Calculated properties

Crystal, Case, Functional, Remark, net Ru gain per ALD cycle at a substrate temperature of 200 °C [atoms/nm²], net Ru gain per ALD cycle at a substrate temperature of 300 °C [atoms/nm²], net Ru gain per ALD cycle at a substrate temperature of 400 °C [atoms/nm²]
"thermal ALD of Ru on Ru(0001) from Ru(PhEt)(chd), then chd", "doses: 10 Pa for 2 s then 100 Pa for 10 s, with 5 s purges, PhEt: ethylbenzene, chd: 1,3-cyclohexadiene", a mean-field microkinetic model on RPBE//rev-vdW-DF2 (worse than guessing on published processes), "this model missed its lab check; the model has no sink for the precursor's carbon, so any that stays limits growth; no growth of Ru, with solid C favoured; that may be false, as this functional puts deposition too far uphill", 0.00, 0.00, 0.00